{"compound": "glassy Te46Ge40Sb14", "method": "r2SCAN+rVV10", "remark": "a learned potential made the glass", "harmonic heat capacity (500 K) [J/(g K)]": 0.235, "harmonic heat capacity (600 K) [J/(g K)]": 0.236}
{"compound": "amorphous In66Sn23Al11 oxide", "method": "r2SCAN+rVV10", "remark": "a learned potential made the glass", "harmonic heat capacity (500 K) [J/(g K)]": 0.445, "harmonic heat capacity (600 K) [J/(g K)]": 0.459}
{"compound": "glassy SnO2-In2O3-ZnO (13.6 mol% In2O3 and 12.5 mol% ZnO, balance SnO2)", "method": "r2SCAN+rVV10", "remark": "a learned potential made the glass", "harmonic heat capacity (500 K) [J/(g K)]": 0.442, "harmonic heat capacity (600 K) [J/(g K)]": 0.456}
{"compound": "glassy As39Te28Ge18Se15", "method": "r2SCAN+rVV10", "remark": "a learned potential made the glass", "harmonic heat capacity (100 K) [J/(g K)]": 0.198, "harmonic heat capacity (150 K) [J/(g K)]": 0.234, "harmonic heat capacity (200 K) [J/(g K)]": 0.251, "harmonic heat capacity (250 K) [J/(g K)]": 0.260, "harmonic heat capacity (300 K) [J/(g K)]": 0.265, "harmonic heat capacity (400 K) [J/(g K)]": 0.270}
{"compound": "glassy B58C6Si36 (density 2.074 g/cm³)", "method": "r2SCAN+rVV10", "remark": "a learned potential made the glass", "harmonic heat capacity (100 K) [J/(g K)]": 0.262, "harmonic heat capacity (150 K) [J/(g K)]": 0.473, "harmonic heat capacity (200 K) [J/(g K)]": 0.658, "harmonic heat capacity (250 K) [J/(g K)]": 0.810, "harmonic heat capacity (300 K) [J/(g K)]": 0.931, "harmonic heat capacity (400 K) [J/(g K)]": 1.10}
{"compound": "glassy Ni85N15", "method": "r2SCAN meta-GGA", "remark": "a learned potential made the glass; some cells are partly ordered", "harmonic heat capacity (500 K) [J/(g K)]": 0.456, "harmonic heat capacity (600 K) [J/(g K)]": 0.464}
{"compound": "glassy ZnO-In2O3-SiO2-Ga2O3 (molar ratio 57.1:16.1:18.6:8.1)", "method": "r2SCAN+rVV10", "remark": "a learned potential made the glass", "harmonic heat capacity (100 K) [J/(g K)]": 0.211, "harmonic heat capacity (150 K) [J/(g K)]": 0.303, "harmonic heat capacity (200 K) [J/(g K)]": 0.373, "harmonic heat capacity (250 K) [J/(g K)]": 0.426, "harmonic heat capacity (300 K) [J/(g K)]": 0.465, "harmonic heat capacity (400 K) [J/(g K)]": 0.517}
{"compound": "glassy SiO2-K2O-Na2O (molar ratio 66.7:20:13.3)", "method": "r2SCAN+rVV10", "remark": "a learned potential made the glass", "harmonic heat capacity (100 K) [J/(g K)]": 0.367, "harmonic heat capacity (150 K) [J/(g K)]": 0.512, "harmonic heat capacity (200 K) [J/(g K)]": 0.620, "harmonic heat capacity (250 K) [J/(g K)]": 0.704, "harmonic heat capacity (300 K) [J/(g K)]": 0.772, "harmonic heat capacity (400 K) [J/(g K)]": 0.871}
{"compound": "amorphous Ni50B34W10Ta6", "method": "r2SCAN meta-GGA", "remark": "a learned potential made the glass", "harmonic heat capacity (100 K) [J/(g K)]": 0.163, "harmonic heat capacity (150 K) [J/(g K)]": 0.229, "harmonic heat capacity (200 K) [J/(g K)]": 0.274, "harmonic heat capacity (250 K) [J/(g K)]": 0.306, "harmonic heat capacity (300 K) [J/(g K)]": 0.327, "harmonic heat capacity (400 K) [J/(g K)]": 0.354}
{"compound": "melt-quenched amorphous C30W70", "method": "r2SCAN meta-GGA", "remark": "a learned potential made the glass", "harmonic heat capacity (100 K) [J/(g K)]": 0.0963, "harmonic heat capacity (150 K) [J/(g K)]": 0.121, "harmonic heat capacity (200 K) [J/(g K)]": 0.137, "harmonic heat capacity (250 K) [J/(g K)]": 0.149, "harmonic heat capacity (300 K) [J/(g K)]": 0.157, "harmonic heat capacity (400 K) [J/(g K)]": 0.168}
{"compound": "glassy Si0.68Ca0.32O1.26N0.28", "method": "r2SCAN+rVV10", "remark": "a learned potential made the glass", "harmonic heat capacity (100 K) [J/(g K)]": 0.270, "harmonic heat capacity (150 K) [J/(g K)]": 0.420, "harmonic heat capacity (200 K) [J/(g K)]": 0.542, "harmonic heat capacity (250 K) [J/(g K)]": 0.641, "harmonic heat capacity (300 K) [J/(g K)]": 0.722, "harmonic heat capacity (400 K) [J/(g K)]": 0.842}
{"compound": "glassy Al2O3-SiO2 (molar ratio 36.1:63.9)", "method": "r2SCAN+rVV10", "remark": "a learned potential made the glass", "harmonic heat capacity (500 K) [J/(g K)]": 0.993, "harmonic heat capacity (600 K) [J/(g K)]": 1.05}
{"compound": "melt-quenched amorphous Cu90Hf10", "method": "r2SCAN meta-GGA", "remark": "a learned potential made the glass; some cells are partly ordered", "harmonic heat capacity (100 K) [J/(g K)]": 0.218, "harmonic heat capacity (150 K) [J/(g K)]": 0.271, "harmonic heat capacity (200 K) [J/(g K)]": 0.295, "harmonic heat capacity (250 K) [J/(g K)]": 0.307, "harmonic heat capacity (300 K) [J/(g K)]": 0.315, "harmonic heat capacity (400 K) [J/(g K)]": 0.322}
{"compound": "amorphous Ge24In20Te56", "method": "r2SCAN+rVV10", "remark": "a learned potential made the glass", "harmonic heat capacity (500 K) [J/(g K)]": 0.221, "harmonic heat capacity (600 K) [J/(g K)]": 0.222}
{"compound": "amorphous Al58Zr35Hf7 oxide", "method": "r2SCAN+rVV10", "remark": "a learned potential made the glass", "harmonic heat capacity (100 K) [J/(g K)]": 0.175, "harmonic heat capacity (150 K) [J/(g K)]": 0.294, "harmonic heat capacity (200 K) [J/(g K)]": 0.396, "harmonic heat capacity (250 K) [J/(g K)]": 0.476, "harmonic heat capacity (300 K) [J/(g K)]": 0.537, "harmonic heat capacity (400 K) [J/(g K)]": 0.618}
{"compound": "glassy Se90Si10", "method": "r2SCAN+rVV10", "remark": "a learned potential made the glass", "harmonic heat capacity (100 K) [J/(g K)]": 0.229, "harmonic heat capacity (150 K) [J/(g K)]": 0.271, "harmonic heat capacity (200 K) [J/(g K)]": 0.294, "harmonic heat capacity (250 K) [J/(g K)]": 0.307, "harmonic heat capacity (300 K) [J/(g K)]": 0.316, "harmonic heat capacity (400 K) [J/(g K)]": 0.325}
{"compound": "amorphous Hf54Sr46 oxide", "method": "r2SCAN+rVV10", "remark": "a learned potential made the glass", "harmonic heat capacity (100 K) [J/(g K)]": 0.153, "harmonic heat capacity (150 K) [J/(g K)]": 0.215, "harmonic heat capacity (200 K) [J/(g K)]": 0.260, "harmonic heat capacity (250 K) [J/(g K)]": 0.292, "harmonic heat capacity (300 K) [J/(g K)]": 0.315, "harmonic heat capacity (400 K) [J/(g K)]": 0.344}
{"compound": "glassy Si0.31C0.6H0.09 (density 2.423 g/cm³)", "method": "r2SCAN+rVV10", "remark": "a learned potential made the glass", "harmonic heat capacity (100 K) [J/(g K)]": 0.179, "harmonic heat capacity (150 K) [J/(g K)]": 0.346, "harmonic heat capacity (200 K) [J/(g K)]": 0.509, "harmonic heat capacity (250 K) [J/(g K)]": 0.655, "harmonic heat capacity (300 K) [J/(g K)]": 0.780, "harmonic heat capacity (400 K) [J/(g K)]": 0.976}
{"compound": "melt-quenched amorphous Fe72B28", "method": "r2SCAN meta-GGA", "remark": "a learned potential made the glass", "harmonic heat capacity (100 K) [J/(g K)]": 0.227, "harmonic heat capacity (150 K) [J/(g K)]": 0.335, "harmonic heat capacity (200 K) [J/(g K)]": 0.404, "harmonic heat capacity (250 K) [J/(g K)]": 0.450, "harmonic heat capacity (300 K) [J/(g K)]": 0.480, "harmonic heat capacity (400 K) [J/(g K)]": 0.517}
{"compound": "glassy Si0.82Zr0.18O0.49N", "method": "r2SCAN+rVV10", "remark": "a learned potential made the glass", "harmonic heat capacity (500 K) [J/(g K)]": 0.804, "harmonic heat capacity (600 K) [J/(g K)]": 0.858}
{"compound": "glassy ZrO2-Y2O3-HfO2 (molar ratio 78.2:11.7:10.1)", "method": "r2SCAN+rVV10", "remark": "a learned potential made the glass", "harmonic heat capacity (500 K) [J/(g K)]": 0.503, "harmonic heat capacity (600 K) [J/(g K)]": 0.519}
{"compound": "glassy Se88As12", "method": "r2SCAN+rVV10", "remark": "a learned potential made the glass", "harmonic heat capacity (100 K) [J/(g K)]": 0.230, "harmonic heat capacity (150 K) [J/(g K)]": 0.269, "harmonic heat capacity (200 K) [J/(g K)]": 0.287, "harmonic heat capacity (250 K) [J/(g K)]": 0.297, "harmonic heat capacity (300 K) [J/(g K)]": 0.303, "harmonic heat capacity (400 K) [J/(g K)]": 0.309}
{"compound": "glassy La2O3-Al2O3 (28 mol% Al2O3, balance La2O3)", "method": "r2SCAN+rVV10", "remark": "a learned potential made the glass", "harmonic heat capacity (100 K) [J/(g K)]": 0.183, "harmonic heat capacity (150 K) [J/(g K)]": 0.259, "harmonic heat capacity (200 K) [J/(g K)]": 0.313, "harmonic heat capacity (250 K) [J/(g K)]": 0.351, "harmonic heat capacity (300 K) [J/(g K)]": 0.378, "harmonic heat capacity (400 K) [J/(g K)]": 0.412}
{"compound": "amorphous Si34Ti7Te59 oxide", "method": "r2SCAN+rVV10", "remark": "a learned potential made the glass", "harmonic heat capacity (500 K) [J/(g K)]": 0.535, "harmonic heat capacity (600 K) [J/(g K)]": 0.558}